DFT results

aqueous-phase [VF(OH)2(H2O)3], geometry: octahedral, multiplicity: 3; B3LYP-D4/C-PCM with 12 explicit outer waters; V–F bond length (avg.) 1.970 Å; mean V–O(hydroxo) distance 1.917 Å; average V–Ow bond distance 2.135 Å; number of H-bonds donated by the solute to the outer waters 7; number of H-bonds accepted from outer-shell waters 7